DFT results

Crystal; Case; Method; Remark; Bader charge of the reacting O atom at the transition state [e]; Bader charge of the reacting H atom at the transition state [e]; Bader charge of the reacting Mo atom at the transition state [e]; Bader charge of the reacting C atom at the transition state [e]
a-Al2O3 (7.2 OH/nm²); "reaction O-H* + Mo(MeCp)(CO)2(NO) → O-Mo(CO)2(NO)* + MeCpH (Mo(MeCp)(CO)2(NO) = dicarbonyl(methylcyclopentadienyl)(nitrosyl)molybdenum) at a full inhibitor layer of acetic acid (bound by AcOH + OH* → C2H3O2* + H2O; 5.4 per nm²), 1.11 nm² cell"; r2SCAN+rVV10; "one patch of a glass that a learned potential made; the reference layer relaxed to a lower form; the slab has a lower form"; -1.43; 0.40; 1.82; -0.20